DFT results

Ir (iridium), rhenium on a lattice site (Re_Ir), 6.25% Re / BLYP / density of states within about 0.4 eV of the Fermi level 1.046 states/eV per atom
Al5CoTaTi3(110) surface [P4mm], 7.9 Å film / r2SCAN meta-GGA / density of states within about 0.2 eV of the Fermi level 0.477 states/eV per atom / largest spin moment on one atom 1.289 μB
In3Mg2S8V [R-3m], neutral magnesium-on-indium antisite (Mg_In), 28-atom cell / HSE06 hybrid DFT / density of states within about 0.4 eV of the Fermi level 0.202 states/eV per atom / spin polarisation near the Fermi level 57.25 % / net spin moment of the cell 3 μB / largest spin moment on one atom 1.676 μB
C5NbTa4 [I4/m] / SevenNet-l3i5 (machine-learned potential) (remark: without LO-TO splitting) / highest zone-center phonon 607 cm-1
Ge3N2Sc8Sn [Amm2] / HSE06 hybrid DFT (remark: doubtful: it includes the strain energy of another functional's geometry) / formation energy -1.2 eV/atom
Au2Ca2PSb [P3m1], neutral calcium vacancy (V_Ca) (site 2 of 2), 24-atom cell / SCAN+rVV10 (remark: doubtful) / density of states within about 0.4 eV of the Fermi level 0.293 states/eV per atom
post-perovskite magnesium metasilicate, selenium substitutional on magnesium (Se_Mg), 25% Se / TASK / calculated widest gap near the Fermi level 4.707 eV / calculated gap between filled and empty levels 4.707 eV [observed: undoped MgSiO3 (enstatite, Pbca): band gap = 8.8 eV (300 K, normal-incidence specular reflectance)]
SSe7Sn3Ti [P3m1], scandium substitutional on titanium (Sc_Ti), 1 in 4 / r²SCAN+rVV10 (remark: doubtful: the moment doesn't fit the electron count, so bands are partly filled on this k-mesh) / net spin moment of the cell 0.556 μB / largest spin moment on one atom 0.057 μB
Al3N7Sc4 [Cm], neutral scandium vacancy (V_Sc) (site 1 of 4), 42-atom cell / HSE06 hybrid DFT (remark: doubtful: a hybrid seldom loses a moment, so this one has probably kept a false state from its start) / calculated widest gap near the Fermi level 1.922 eV / calculated gap between filled and empty levels 0.000 eV / net spin moment of the cell 0.000 μB / largest spin moment on one atom 0.164 μB
CoGe2Hf2 [P4/mbm] / r2SCAN meta-GGA / lattice constant a 6.234 Å / lattice constant c 4.185 Å / density 11.46 g/cm³ / mean distance to the nearest neighbour 2.509 Å / shortest distance between two atoms 2.401 Å
Al4Ga4N7P [Cm], neutral aluminum vacancy (V_Al) (site 2 of 4), 32-atom cell / r²SCAN0 (remark: doubtful: a label or description may not fit the structure that was computed) / calculated widest gap near the Fermi level 0.757 eV / net spin moment of the cell 1 μB / largest spin moment on one atom 0.541 μB
Bi2Ca6Pd(10-10) surface [P-62m], 7.2 Å film / DFT (PBEsol) / density of states within about 0.2 eV of the Fermi level 0.542 states/eV per atom
Zn3Mo2O9 [P21/m], Fe substituting for Mo (site 2 of 2), 1 in 4 / B1WC / calculated widest gap near the Fermi level 2.707 eV / calculated gap between filled and empty levels 2.707 eV / net spin moment of the cell 2 μB / largest spin moment on one atom 1.344 μB
Ca2ZrO4 [Pbam], (010) surface, 9.8 Å film / HSE06 hybrid DFT / electron affinity 1.2 eV
CaRhN [P4/mmm], (110) surface, 10.1 Å film / BLYP (remark: doubtful: it includes the strain energy of another functional's geometry) / surface energy 0.6 J/m2
Cs2Cd2OSe2 [C2/m], (010) surface, 8.7 Å film / HSE06 hybrid DFT / surface energy 0.3 J/m2